compound; symmetry; system; method; remark; result
gallium zinc oxide (amorphous, 5 Ga per 1 Zn); -; "Ga atom (neighbours O at 1.84, 1.86 and 1.97 Å; nearest metal Zn at 3.02 Å; 1.81 Å from the defect) with the most spin in its sphere at an O vacancy (charge +1; the missing O was bonded to 2 Ga and 1 Zn; nearest metals Ga at 1.8 Å, Zn at 2.0 Å, Ga at 2.7 Å, Ga at 3.2 Å and Ga at 3.7 Å)"; LAK on r2SCAN geometries; "not checked against measurements; a learned potential made the glass; the isotropic part lacks core polarization; this form is never the stable one in HSE06"; "isotropic hyperfine parameter for ⁶⁹Ga 2644 MHz; smallest-magnitude principal component of the ⁶⁹Ga HFC tensor 2573 MHz; intermediate-magnitude principal value of the ⁶⁹Ga hyperfine tensor 2576 MHz; largest-magnitude ⁶⁹Ga A-tensor principal component 2785 MHz"
anatase (TiO2); -; Rh-for-Ti substitution (Rh_Ti); DFT-HSE06; -; "zero-phonon line for hole capture in charge state -1 2.04 eV; reorganisation energy λ for hole capture by a centre of charge -1 0.86 eV; average vibrational quantum for hole capture by a center of charge -1 75 meV; Huang–Rhys factor (lower bound) for hole capture in the -1 charge state 11.5; classical activation energy for non-radiative capture of a hole by the defect with charge -1 0.40 eV; emission peak energy for radiative hole capture in charge state -1 1.17 eV"
monoclinic HfO2; P21/c; Al on Hf's site, net spin 2 μB at charge +1 and 1 μB at charge 0; DFT-HSE06; "the same atoms are lower as another defect; the host itself traps this carrier about as well"; "ε(+/0) − Ev 0.50 eV; Ec − ε(+/0) 5.22 eV"
decomposition of adsorbed MoO(NH)(OH) to adsorbed MoO(NH) and OH over the Mo/N-terminated (001) surface of β-Mo2N; -; -; harmonic transition-state theory on optB88-vdW//rev-vdW-DF2; "the same calculation in rev-vdW-DF2 missed its lab check on barriers; the program warned about an electronic state"; "log10(kf/s⁻¹) at 200 °C 7.7; log10(kf/s⁻¹) at 300 °C 8.6; log10(kf/s⁻¹) at 400 °C 9.2; log10 of the reverse rate constant in s⁻¹ at 300 °C, per site at unit coverages 8.4"
tetragonal (P42/nmc) ZrO2 with Ag on 6.25% of the cation sites and compensating vacancies on 4.69% of the O sites; -; stress-free, one quasi-random Zr30Ag2O61 cell; DFT-HSE06; "not checked against measurements; the tetragonal cell is distorted, and is tetragonal only on average"; tr(ε∞)/3 4.63
amorphous InGaZnO_x (In/Ga/Zn molar ratio 2/1/1); -; Zn atom (bonded to 4 O at 1.96 to 2.06 Å), melt-quench model no. 7, without defects; HSE06 on r2SCAN geometries; "such values missed their lab check; a learned potential made the glass"; ⁶⁷Zn quadrupolar coupling constant C_Q -19.6 MHz
amorphous SiO2 with 4.1 OH per nm²; -; "reaction O-H* + AlMe2(OiPr) → O-AlMe2* + iPrOH (AlMe2(OiPr) = isopropoxodimethylaluminium) at a full inhibitor layer of acetic acid (bound by AcOH + OH* → C2H3O2* + H2O; 3.4 per nm²), 1.45 nm² cell"; r2SCAN+rVV10; "one patch of a glass that a learned potential made; the slab has a lower form"; "Bader charge on the reacting H atom in the transition state 0.66 e; Bader charge on the reacting Al atom in the transition state 2.48 e"
4H-SiC; P63mc; O-O pair (O_C–O_C), 4H polytype, charge -1, spin 1/2, on the hexagonal site of C and the hexagonal site of C, about C1 symmetry, nucleus: Si with 3 C at 1.90 to 1.95 Å, 2.98 Å from the atom with the most spin; DFT-HSE06; the isotropic part lacks core polarization; "²⁹Si isotropic hf coupling (Axx + Ayy + Azz)/3 -156 MHz; ²⁹Si dipolar hyperfine coupling T (A∥ = a_iso + 2T) -12.7 MHz"
reaction RuOF4(g) + 4/3 BH3(g) → Ru(s) + 4/3 BF3(g) + H2(g) + H2O(g); -; -; RPBE//rev-vdW-DF2; this method missed its lab check, putting depositions too far uphill; "electronic reaction energy ΔEr -9.65 eV; free energy of reaction, ΔGr, at 200 °C and a partial pressure of 1 bar for each gas -10.04 eV; free energy of reaction, ΔGr, at 300 °C and a partial pressure of 1 bar for each gas -10.15 eV; free energy of reaction, ΔGr, at 400 °C and a partial pressure of 1 bar for each gas -10.25 eV"
the Σ7 (321)[-111] symmetric tilt grain boundary in fluorite NiSi2; -; -; RPBE; not checked against measurements; grain boundary energy 0.845 J/m^2
the 180° domain wall on (31-40) in wurtzite ZnO; -; an IDB* with a kink every 3½ cells, whose step moves those kinks, at -3% biaxial strain across the polar axis; LDA on r2SCAN+rVV10 geometries; not checked against measurements; "areal energy density of the domain wall 252.9 mJ/m²; areal energy barrier for rigid domain-wall motion by one step 106.2 mJ/m²"
amorphous Ga2O3; -; "Ga atom (bonded to 5 O; 2.37 Å from the defect) at an O vacancy (charge +2; the missing O was bonded to 3 Ga; nearest metals Ga at 1.8 Å, Ga at 2.2 Å, Ga at 2.4 Å, Ga at 2.4 Å and Ga at 3.2 Å)"; LAK on r2SCAN geometries; "such values missed their lab check; a learned potential made the glass; includes a lasting rearrangement of the glass"; C_Q(⁷¹Ga) 23.5 MHz
gaseous Mo(allyl); -; name: (allyl)molybdenum; B2GP-PLYP-D3(BJ)//ωB97X-D3(BJ); not checked against measurements; "vertical IP 6.62 eV; adiabatic ionization energy (AIE) 6.08 eV; EA_v 0.50 eV"
gas-phase ligand exchange MoCp(CO)2(NO) + AlH3 → MoH(CO)2(NO) + AlH2Cp; -; -; transition-state theory with Eckart tunneling on PW6B95-D3(BJ)//ωB97X-D3(BJ); "not checked against measurements; in ωB97M-V at 300 °C it's limited by the products' separation, so only an upper bound; one step's saddle wasn't found in DFT"; "log10 rate constant (cm3 molecule-1 s-1, 100 °C, high-P limit) -38.0; log10 rate constant (cm3 molecule-1 s-1, 200 °C, high-P limit) -31.3; log10 rate constant (cm3 molecule-1 s-1, 300 °C, high-P limit) -26.9; log10 rate constant (cm3 molecule-1 s-1, 400 °C, high-P limit) -23.9"
non-crystalline SiO2 with 1 mol of OH per 6 mol of Si (simulation cell Si36O75H6); -; reaction Si-O + HCl → Si-Cl + H-O of one molecule with one Si-O bond, host alone without the guest molecule, one representative 1.6 Å bond in a 150° Si–O–Si linkage, with 4 O ligands on the Si to be attacked and 2 Si on the leaving O; r2SCAN+rVV10; the glass is a bond-switching model; "partial charge of the attacked silicon from Bader analysis 3.27 e; AIM charge on the departing oxygen atom -1.64 e"
the second transition state in the aqueous cleavage of the Si-N bond of Si(NH2)3-N(SiH3)2 (a cluster model of silicon nitride) by HF2⁻; -; "3 further explicit waters, etchant at 1 mol/L, associative path; at this point: Si-N breaks and H transfer"; ωB97M-V/SMD//B3LYP-D4; -; "WBI of the Si–N bond to the leaving group 0.05; IAO atomic charge at the Si centre 1.89 e; leaving N atom charge (IAO) -1.39 e"